La3Pt4Ge2 (C2/m, No. 12) by PET-OMat-S (machine-learned potential) -> enthalpy of formation -1.1 eV atom⁻¹
HfTiS4 (P21), (100) surface, 17.4 Å film by HSE12 -> ionisation energy 6.8 eV
Pd3Se4 (P-1, No. 2), Te atom occupying a Se lattice site (5-fold site), 1 out of 20 by HSE -> electronic density of states near the Fermi level (within about 0.4 eV) 0.369 states/eV per atom
3R-ScCuO2, Rh atom occupying a Sc lattice site, 1 out of 7 by GGA-PBEsol -> substitutional energy 7.2 eV
PtAg3(100) surface (I4/mmm, No. 139), 4.0 Å thick film by r²SCAN+SOC -> work function φ 4.6 eV
Sc2MnRh3(11-20) surface (P-3m1, No. 164), 8.8 Å thick film by AM05 -> work function φ 3.7 eV
Mo2Re2S5Te3 (Pm, No. 6), neutral Te vacancy (site 3 of 3), 48-atom host supercell by MS-B86bl -> electronic density of states near the Fermi level (within about 0.4 eV) 0.382 states/eV per atom
Mg15Rh3Cu2Hg (C2/m, No. 12) by DFT-LDA (remark: doubtful: it includes the strain energy of another functional's geometry) -> enthalpy of formation -0.2 eV atom⁻¹
Ca2In(010) surface (Pnma, No. 62), 5.3 Å thick film by GGA-PBEsol -> surface energy σ 0.6 J m⁻²
Np2Se5 (P42/nmc, No. 137) by GGA-PBEsol (remark: doubtful: the k-mesh, or the interpolation on it, may be too coarse) -> maximum spin magnetic moment on a single atom 3.197 μB
Cs2TcBr4I2(101) surface (I4/mmm, No. 139), 12.4 Å thick film by MS-PBEl (remark: doubtful: it includes the strain energy of another functional's geometry) -> surface energy σ 0.0 J m⁻²
Ca3CrN3 (Cmcm) by MS-B86bl -> total magnetic moment per atom 0.1 μB per atom
Mn2Fe5Co(11-20) surface (R3m, No. 160), 4.8 Å thick film by r²SCAN -> electronic density of states near the Fermi level (within about 0.2 eV) 0.617 states/eV per atom, degree of spin polarisation around E_F -35.45 %, maximum spin magnetic moment on a single atom 4.096 μB
Ga2AlAs3 (R3, No. 146), neutral Al vacancy (site 1 of 2), pure-element reservoirs, 48-atom supercell by DFT-LDA (remark: doubtful: it includes the strain energy of another functional's geometry) -> formation energy E_f 3.9 eV
InAlAsSb(11-20) surface (R3m, No. 160), 4.3 Å thick film by HSE -> surface energy σ 0.4 J m⁻²
Sc7InN8 (Pmmm), Si substituting for N (site 2 of 5), 1 in 16 by HSE -> calculated gap between the highest occupied and lowest unoccupied levels 0.000 eV
Hf3VN (Cmcm, No. 63) by r²SCAN+rVV10 -> enthalpy of formation -0.7 eV atom⁻¹
Ba3Ni2O6 (I4/mmm) by HSE -> electronic density of states near the Fermi level (within about 0.4 eV) 0.228 states/eV per atom, degree of spin polarisation around E_F 79.62 %, maximum spin magnetic moment on a single atom 1.204 μB
Hg2SiTe4 (I-42m), (101) surface, 11.1 Å film by HSE -> mean nearest-neighbor separation 2.583 angstrom, geometric slab thickness excluding atomic radii 9.895 angstrom, minimum interatomic distance 2.469 angstrom
Cr2As(100) surface (P4/nmm, No. 129), 7.0 Å thick film by DFT-LDA (remark: doubtful: it includes the strain energy of another functional's geometry) -> surface energy σ 2.3 J m⁻²
InGa6As3Sb4 (Imm2) by GGA-PBEsol -> calculated gap between the highest occupied and lowest unoccupied levels 0.000 eV
Sn2MnTe4(110) surface (C2/m, No. 12), 11.7 Å thick film by r²SCAN -> work function φ 4.8 eV
InGa5P4As2 (C222, No. 21), neutral native Ga interstitial, 24-atom host supercell by HSE -> calculated width of the largest electronic gap close to E_F 0.324 eV, calculated gap between the highest occupied and lowest unoccupied levels 0.000 eV
K2PtH4(100) surface (P42/mnm, No. 136), 13.9 Å thick film by GGA-PBEsol -> ionisation energy 4.9 eV
InSbSe (Cm, No. 8), two-dimensional structure, layer count 1 by HSE06+D3 -> mean nearest-neighbor separation 2.695 angstrom, thickness excluding van der Waals radii 4.226 angstrom, a-axis length 4.064 angstrom, length of lattice vector b 6.855 angstrom
Ca2ZnNAs (P21/m) by SOGGA -> calculated minimum direct band gap 0.771 eV
Na3SeH (Pm-3m, No. 221) by rVV10 -> volume per atom 19 Å³/atom
WMoS2Se2 (Pmn21, No. 31), vanadium atom occupying a W lattice site, 1 out of 4 by r²SCAN (remark: doubtful: it includes the strain energy of another functional's geometry) -> substitutional energy -0.3 eV
Ti2MoWAg6Al6 (Fmmm, No. 69) by HSE (remark: doubtful: it includes the strain energy of another functional's geometry) -> energy of mixing ΔE_mix (reference states: TiMoAg3Al3 and TiWAg3Al3, both in space group Pmmm) 0.151 meV per atom
Al4NP3 (Cm, No. 8), Ge atom occupying an Al lattice site (site 3 of 4), 1 out of 16 by GGA-PBEsol -> calculated width of the largest electronic gap close to E_F 0.364 eV, calculated gap between the highest occupied and lowest unoccupied levels 0.000 eV
gamma-vanadium dihydride (Fm-3m, No. 225), neutral O interstitial defect, 24-atom host supercell by HSE (remark: doubtful: the result may have an error that comes from the set-up or the analysis) -> maximum spin magnetic moment on a single atom 1.256 μB
AgHg2BSe4 (I-4) by r²SCAN -> a-axis length 5.812 angstrom, c-axis lattice parameter 11.43 angstrom